Zn-doped Σ7 (321)[-111] symmetric tilt grain boundary in bcc Mo, Mo substitutional site, 2.9 Å off the boundary plane, 1 solute/0.93 nm²
functional: DFT-r2SCAN
remark: this method missed its lab check
segregation energy relative to a substitutional site in bulk Mo (negative = favorable segregation): -0.13 eV